According to PBEsol ΔSCF on r²SCAN+rVV10 geometries, an S atom (in COS; bonded to C, and to Si of the surface) of reacted COS (inserted into a surface Si-Si bond) on 2×1-reconstructed Si(100) slab with both atoms of every dimer singly H-terminated (adsorbed at an areal density of 0.85/nm²) (remark: not checked against measurements; other products may be lower) has a S 2p3/2 XPS chemical shift referenced to the S atom bonded to C in the free COS molecule of -3.89 eV.

According to HSE06 ΔSCF on r²SCAN geometries, an As_Si-Mg_Si pair in low quartz (SiO2) (charge -1, atom: O with 1 As at 1.62 Å and 1 Mg at 1.99 Å, 1.6 Å from the defect) (remark: such values missed their lab check) has an E_B(O 1s) − E_B(O 1s, perfect crystal) of -1.33 eV.

According to LAK on r²SCAN geometries, an In atom (bonded to 5 O; 3.73 Å from the defect) at interstitial H (charge -1; as H on metal; nearest metals Zn at 1.6 Å, In at 2.1 Å, In at 2.3 Å, Zn at 2.6 Å and Zn at 3.1 Å) in amorphous indium-zinc oxide (1:1 In:Zn) (remark: such values missed their lab check, which had only other elements; a learned potential made the glass; usually not the lowest form at this charge; includes a lasting rearrangement of the glass) has a ¹¹⁵In NMR quadrupolar coupling parameter C_Q of 215 MHz.

According to r2SCAN, Al_ad on La-terminated C15-Al2La(331) (ideal surface with the energetically preferred termination) (remark: this method missed its lab check on pure metals' adatoms; a lower path may exist; uses lower magnetic states in which it wasn't relaxed; this ideal face wouldn't be stable in equilibrium) has a diffusion barrier E_m perpendicular to [-110] of 2.11 eV.

According to ωB97M-V/SMD//B3LYP-D4, the aqueous cleavage of the Si-C bond of SiF3-CH2SiH3 (a cluster model of SiC or SiCO) by acid hydrolysis with H3O⁺ (3 further explicit waters, etchant at 1 mol/L, associative path) (remark: this method missed its lab check; probably too high, as the hydronium must stay beside the bond) has a ΔE_elec of the reactant complex vs. separated reactants of -19.3 kJ mol⁻¹, an E_elec rel. to isolated reactants (INT, adduct) of -11.5 kJ mol⁻¹, an electronic energy of the second transition state relative to the separated reactants (Si-O forms, Si-C breaks and 3 H transfers) of 114.2 kJ/mol and a ΔE_elec of the product complex vs. separated reactants of -83.7 kJ mol⁻¹.

At the PBEsol with a finer k-mesh on r²SCAN+rVV10 geometries level, tetragonal (P4mm) BaTiO3(001) sandwiched between short-circuited Rh(001) electrodes (17 cation planes thick, ending in BaO, fcc Rh strained to fit the film, abrupt single-domain model) (remark: the same calculation in r2SCAN+rVV10 missed its lab check; a band edge may be pinned at the Fermi level; includes any change in the interface's bonding) shows a ferroelectric modulation of the electron barrier height (polarisation away from minus towards the electrode) of -0.32 eV.

At the rev-vdW-DF2 level, the reaction SiH2I* → SiHI* + H* on Si-terminated ZrSi2(021) (axes c < a < b) shows a d(Si–H) at the transition state for the bond being cleaved of 1.76 Å, an imaginary frequency of the transition state (magnitude, rigid slab) of 272 1/cm, a net atomic Bader charges summed over the adsorbate in the transition state of -0.58 e and a zero-point energy correction to the forward activation energy of -0.09 eV.

At the r2SCAN level, an O atom (bonded to 2 In and 1 Ga; 3.26 Å from the defect) at interstitial H (charge +1; as a hydroxyl; nearest metals In at 2.3 Å, Ga at 2.6 Å, In at 2.6 Å, In at 2.7 Å and Ga at 2.9 Å) in amorphous InGaZnO_x (In/Ga/Zn molar ratio 2/2/1) (remark: not checked against measurements; a learned potential made the glass; without the cell's charged background, about 0.2 eV higher per unit of positive charge; with the core hole its sign may differ) shows an initial-state O 1s binding energy relative to the average for oxygen in the defect-free film of -0.41 eV and an initial-state O 1s core-level shift (CLS) from the same atom's binding energy in the pristine structure of 0.02 eV.

At the PBEsol + Boltzmann transport level, I4/mmm Pt2Si(112) under a thin melt-quenched SiO2 layer (areal atomic density of layer 40 nm⁻², 2 samples averaged, 137 Å² periodic surface cell) (remark: the same calculation in r2SCAN missed its lab check on pure metals; a learned potential made the layer) shows a diffuse scattering fraction 1 - p (0 for specular scattering) of 0.884, a direction-averaged (ρ − ρ_bulk)·d per surface of a thick film of 26.70 μΩ cm nm, a Δρ·d per surface, thick-film limit, I ∥ [11-1] of 23.53 μΩ cm nm and a Δρ·d per surface, thick-film limit, I ∥ [1-10] of 29.82 μΩ cm nm.

According to RPBE//r²SCAN+rVV10, the reaction O-H* + SiMe3(NMe2) → O-SiMe3* + HNMe2 (SiMe3(NMe2) = (dimethylamino)trimethylsilane) on O-terminated TiN(111) with 1 ML O on the sites of the next N layer and H on 1/3 of the O atoms (0.93 nm² surface unit cell) (remark: r2SCAN+rVV10 missed its lab check on barriers; a higher saddle may lie on the way) has an activation energy from the adsorbed state of 1.92 eV and a transition-state energy relative to the separated reactants of 1.97 eV.

According to rev-vdW-DF2, subsurface interstitial F under the Al-terminated γ-TiAl(110) surface (indices of the four-atom cell, 1.5 F atoms/nm², most stable site 2.15 to 5 Å deep) has a maximum displacement of the host atoms of 0.43 Å and a deformation energy E_def of the host lattice of 0.98 eV.

At the r²SCAN+rVV10 level, P42/nmc-phase HfO2 whose cation sites are 3.12% Sr and whose O sites are 1.56% vacant, the vacancies compensating the dopant (ε_xx = ε_yy = +3% referred to the polar phase's (111) plane, this phase's own lowest-energy orientation, one SQS realization, Hf31SrO63) (remark: this method missed its lab check; the tetragonal cell is distorted, and is tetragonal only on average) shows an energy relative to the polar orthorhombic Pca2_1 film of 14.8 meV per formula unit.